According to PET-OMat-S (machine-learned potential), MnGa₂O₄ (space group Fd-3m) has an isotropic shear modulus μ (Hill approximation) of 48.06 GPa, an E_VRH of 130.8 GPa, a Poisson's ratio νH in the Hill approximation of 0.361, a polycrystalline longitudinal sound velocity of 6.383 km/s, a speed of sound (shear waves, polycrystal) of 2.979 km/s and a ΘD (elastic) of 444.8 K.

According to PET-OMat-S (machine-learned potential), Ti₃Co₃Ge₂Si (space group P-62m) has an isotropic shear modulus μ (Hill approximation) of 83.14 GPa, an E_VRH of 214.1 GPa, an elastic stiffness c11 of 264.2 GPa, an elastic stiffness c12 of 107.8 GPa, an elastic stiffness c13 of 129.3 GPa and an elastic stiffness c33 of 252.9 GPa.

At the MACE-MPA-0 (machine-learned potential) level, V₄HfCN₄ (space group R3m) shows an isotropic shear modulus μ (Hill approximation) of 108.8 GPa, an E_VRH of 285.3 GPa, an elastic stiffness c11 of 371.3 GPa, an elastic stiffness c12 of 160.3 GPa, an elastic stiffness c13 of 192.2 GPa and an elastic stiffness c33 of 446.6 GPa.

According to DFT (PBEsol), NaTlZn₂F₆ (space group Pmm2) has an isotropic shear modulus μ (Hill approximation) of 27.08 GPa, an E_VRH of 72.63 GPa, a Poisson's ratio νH in the Hill approximation of 0.341, a polycrystalline longitudinal sound velocity of 4.380 km/s and a speed of sound (shear waves, polycrystal) of 2.152 km/s.

According to rigid-ion Morse (force field), MnZrO₃ (space group R3c) (remark: not the ground state) has an isotropic shear modulus μ (Hill approximation) of 93.08 GPa, an E_VRH of 237.5 GPa, an elastic stiffness c11 of 288.1 GPa, an elastic stiffness c12 of 108.0 GPa, an elastic stiffness c13 of 132.5 GPa and an elastic stiffness c33 of 266.6 GPa.

At the SevenNet-0 (machine-learned potential) level, Pb₃HfTi₂O₉ (space group P4mm) (remark: doubtful: it relaxed to a cell whose proportions differ from the given one's by over 8%) shows an isotropic shear modulus μ (Hill approximation) of 32.58 GPa, an E_VRH of 83.24 GPa, an elastic stiffness c11 of 197.9 GPa, an elastic stiffness c12 of 83.16 GPa, an elastic stiffness c13 of 61.71 GPa and an elastic stiffness c33 of 39.36 GPa.

According to MACE-MPA-0 (machine-learned potential), CdZn₃SeTe₃ (space group Pmm2) has an isotropic shear modulus μ (Hill approximation) of 19.19 GPa, an E_VRH of 50.39 GPa, a Poisson's ratio νH in the Hill approximation of 0.313, a polycrystalline longitudinal sound velocity of 3.625 km/s, a speed of sound (shear waves, polycrystal) of 1.891 km/s and a ΘD (elastic) of 203.2 K.

At the MACE-MPA-0 (machine-learned potential) level, Mg₂SnGeO₆ (space group R3) shows an isotropic shear modulus μ (Hill approximation) of 80.55 GPa, an E_VRH of 205.0 GPa, an elastic stiffness c11 of 297.1 GPa, an elastic stiffness c12 of 119.9 GPa, an elastic stiffness c13 of 75.02 GPa and an elastic stiffness c33 of 235.1 GPa.

At the PBE+D3(BJ) level, GaTe (space group P6₃mc) shows an isotropic shear modulus μ (Hill approximation) of 17.42 GPa, an E_VRH of 42.96 GPa, an elastic stiffness c11 of 72.84 GPa, an elastic stiffness c12 of 19.53 GPa, an elastic stiffness c13 of 10.34 GPa and an elastic stiffness c33 of 34.22 GPa.

According to PET-OMAD-S (machine-learned potential), SnSiGe₂ (space group P-4m2) has an isotropic shear modulus μ (Hill approximation) of 28.40 GPa, an E_VRH of 73.56 GPa, an elastic stiffness c11 of 103.9 GPa, an elastic stiffness c12 of 30.39 GPa, an elastic stiffness c13 of 45.91 GPa and an elastic stiffness c33 of 85.97 GPa.

According to rigid-ion Morse (force field), GeSiO₄ (space group Cmmm) has an isotropic shear modulus μ (Hill approximation) of 150.4 GPa, an E_VRH of 385.7 GPa, a Poisson's ratio νH in the Hill approximation of 0.282, a polycrystalline longitudinal sound velocity of 9.816 km/s, a speed of sound (shear waves, polycrystal) of 5.409 km/s and a ΘD (elastic) of 867.1 K.

As measured, KTaO3 (Pm-3m) has a shear modulus of 124 GPa, a Young's modulus of 316 GPa, a Poisson's ratio of 0.27 and a Debye temperature of 594 K (cubic perovskite, from elastic constants). At the DFT (PBEsol) level, KTaO₃ (space group Pm-3m) shows an isotropic shear modulus μ (Hill approximation) of 128.9 GPa, an E_VRH of 319.1 GPa, a Poisson's ratio νH in the Hill approximation of 0.238, a polycrystalline longitudinal sound velocity of 7.302 km/s, a speed of sound (shear waves, polycrystal) of 4.281 km/s and a ΘD (elastic) of 606.3 K.

At the SevenNet-l3i5 (machine-learned potential) level, CuIn5Se8 (space group F-43m) shows an isotropic shear modulus μ (Hill approximation) of 13.65 GPa, an E_VRH of 37.70 GPa, an elastic stiffness c11 of 60.10 GPa, an elastic stiffness c12 of 48.89 GPa, an elastic stiffness c44 of 24.41 GPa and a Poisson's ratio νH in the Hill approximation of 0.381.

According to MACE-MPA-0 (machine-learned potential), PtNi₂TeO₆ (space group R3) has an isotropic shear modulus μ (Hill approximation) of 50.31 GPa, an E_VRH of 136.0 GPa, an elastic stiffness c11 of 230.7 GPa, an elastic stiffness c12 of 140.8 GPa, an elastic stiffness c13 of 114.3 GPa and an elastic stiffness c33 of 193.1 GPa.

At the PET-MAD-S 1.6 (machine-learned potential) level, InGa2AsSb2 (space group I-4m2) (on the lattice of InGa2PSb2) shows an isotropic shear modulus μ (Hill approximation) of 27.72 GPa, an E_VRH of 71.87 GPa, an elastic stiffness c11 of 101.8 GPa, an elastic stiffness c12 of 28.07 GPa, an elastic stiffness c13 of 45.99 GPa and an elastic stiffness c33 of 85.82 GPa.

At the MACE-MPA-0 (machine-learned potential) level, TaNbCo₄ (space group F-43m) shows an isotropic shear modulus μ (Hill approximation) of 77.15 GPa, an E_VRH of 209.1 GPa, an elastic stiffness c11 of 331.0 GPa, an elastic stiffness c12 of 195.2 GPa, an elastic stiffness c44 of 84.03 GPa and a Poisson's ratio νH in the Hill approximation of 0.355.

According to DFT (r2SCAN), CaMg₂Bi₂ (space group P-3m1) (cell parameters taken from CaMg₂Sb₂) has an isotropic shear modulus μ (Hill approximation) of 28.80 GPa, an E_VRH of 72.23 GPa, an elastic stiffness c11 of 89.21 GPa, an elastic stiffness c12 of 34.79 GPa and an elastic stiffness c13 of 28.26 GPa.

At the SevenNet-l3i5 (machine-learned potential) level, Ni₃Zn₃GaSb (space group Amm2) shows an isotropic shear modulus μ (Hill approximation) of 23.06 GPa, an E_VRH of 65.11 GPa, a Poisson's ratio νH in the Hill approximation of 0.412, a polycrystalline longitudinal sound velocity of 4.303 km/s, a speed of sound (shear waves, polycrystal) of 1.667 km/s and a ΘD (elastic) of 232.9 K.

According to DFT-LDA, ScYN₂ (space group P4/mmm) has an isotropic shear modulus μ (Hill approximation) of 149.9 GPa, an E_VRH of 359.7 GPa, an elastic stiffness c11 of 394.7 GPa, an elastic stiffness c12 of 106.9 GPa, an elastic stiffness c13 of 94.58 GPa and an elastic stiffness c33 of 413.1 GPa.

According to SevenNet-l3i5 (machine-learned potential), MnNi₂ (space group I4/mmm) (remark: not the ground state) has an isotropic shear modulus μ (Hill approximation) of 106.8 GPa, an E_VRH of 276.0 GPa, an elastic stiffness c11 of 354.8 GPa, an elastic stiffness c12 of 117.9 GPa, an elastic stiffness c13 of 174.0 GPa and an elastic stiffness c33 of 358.7 GPa.

According to DFT (PBEsol), InGaSb₂ (space group P3m1) has an isotropic shear modulus μ (Hill approximation) of 23.30 GPa, an E_VRH of 59.77 GPa, an elastic stiffness c11 of 78.04 GPa, an elastic stiffness c12 of 32.43 GPa, an elastic stiffness c13 of 23.94 GPa and an elastic stiffness c33 of 96.42 GPa.

In experiments on MgSiO3 (orthorhombic), the Poisson's ratio is 0.216 (single crystal, 298 K, Hill average from single-crystal elastic constants, Brillouin scattering) and the longitudinal speed of sound is 8.078 km/s (single crystal, 298 K, Hill average from single-crystal elastic constants, Brillouin scattering). In experiments on MgSiO3 (perovskite, Pnma), the shear modulus is 177 GPa (298 K, Brillouin scattering) and the transverse speed of sound is 6.69 km/s (298 K, isotropic average). In experiments on MgSiO3 (phase not stated), the Young's modulus is 90 GPa (ceramic). According to DFT (PBEsol), MgSiO3 (space group Cm) has an isotropic shear modulus μ (Hill approximation) of 38.27 GPa, an E_VRH of 99.58 GPa, a Poisson's ratio νH in the Hill approximation of 0.301, a polycrystalline longitudinal sound velocity of 6.322 km/s and a speed of sound (shear waves, polycrystal) of 3.372 km/s.

According to DFT (PBEsol), zinc-blende SiGe has an isotropic shear modulus μ (Hill approximation) of 56.31 GPa, an E_VRH of 137.3 GPa, a relative energy E_rel (reference: Pmma structure) of 8.84 meV per atom, a Poisson's ratio νH in the Hill approximation of 0.220 and an empirically estimated Vickers hardness of 8.503 GPa.

According to MACE-MPA-0 (machine-learned potential), Pb₂CdSe₃ (space group P-3m1) has an isotropic shear modulus μ (Hill approximation) of 18.13 GPa, an E_VRH of 48.32 GPa, an elastic stiffness c11 of 69.08 GPa, an elastic stiffness c12 of 38.31 GPa, an elastic stiffness c13 of 36.86 GPa and an elastic stiffness c33 of 70.87 GPa.

At the GFN1-xTB (tight binding) level, In₃PAs₂ (space group Imm2) shows an isotropic shear modulus μ (Hill approximation) of 16.54 GPa, an E_VRH of 45.28 GPa, a Poisson's ratio νH in the Hill approximation of 0.369, an empirically estimated Vickers hardness of 2.498 GPa, a polycrystalline longitudinal sound velocity of 3.881 km/s and a speed of sound (shear waves, polycrystal) of 1.769 km/s.

At the MACE-MPA-0 (machine-learned potential) level, InAlN2 (space group P3m1) shows an isotropic shear modulus μ (Hill approximation) of 66.21 GPa, an E_VRH of 172.5 GPa, an elastic stiffness c11 of 233.0 GPa, an elastic stiffness c12 of 100.5 GPa, an elastic stiffness c13 of 85.89 GPa and an elastic stiffness c33 of 308.6 GPa.

According to PET-MAD-S 1.6 (machine-learned potential), Mg₄As₂O₉ (space group P-3c1) has an isotropic shear modulus μ (Hill approximation) of 97.06 GPa, an E_VRH of 242.7 GPa, an elastic stiffness c11 of 322.9 GPa, an elastic stiffness c12 of 113.0 GPa, an elastic stiffness c13 of 67.00 GPa and an elastic stiffness c33 of 320.5 GPa.

According to EAM (force field), TaW₄Mo₃ (space group Cmmm) has an isotropic shear modulus μ (Hill approximation) of 129.8 GPa, an E_VRH of 337.1 GPa, a Poisson's ratio νH in the Hill approximation of 0.299, a polycrystalline longitudinal sound velocity of 5.384 km/s, a speed of sound (shear waves, polycrystal) of 2.885 km/s and a ΘD (elastic) of 380.4 K.

According to DFT (PBEsol), Rb2PtCl4 (space group P4/mmm) has an isotropic shear modulus μ (Hill approximation) of 7.61 GPa, an E_VRH of 19.07 GPa, an elastic stiffness c11 of 24.14 GPa, an elastic stiffness c12 of 5.17 GPa and an elastic stiffness c13 of 8.65 GPa.

According to PET-OMat-S (machine-learned potential), Al2GaNAs2 (space group P3m1) has an isotropic shear modulus μ (Hill approximation) of 32.37 GPa, an E_VRH of 84.96 GPa, an elastic stiffness c11 of 108.8 GPa, an elastic stiffness c12 of 57.85 GPa, an elastic stiffness c13 of 45.12 GPa and an elastic stiffness c33 of 172.7 GPa.

According to SevenNet-l3i5 (machine-learned potential), MgZnO₂ (space group P3m1) has an isotropic shear modulus μ (Hill approximation) of 42.77 GPa, an E_VRH of 114.7 GPa, a relative energy E_rel (reference: Cm structure) of -0.92 meV per atom, a Poisson's ratio νH in the Hill approximation of 0.341, a polycrystalline longitudinal sound velocity of 6.574 km/s and a speed of sound (shear waves, polycrystal) of 3.231 km/s.

According to DFT (r2SCAN), Sr₂ZrPbO₆ (space group Fm-3m) has an isotropic shear modulus μ (Hill approximation) of 78.16 GPa, an E_VRH of 199.7 GPa, an elastic stiffness c11 of 285.9 GPa, an elastic stiffness c12 of 81.61 GPa and an elastic stiffness c44 of 65.28 GPa.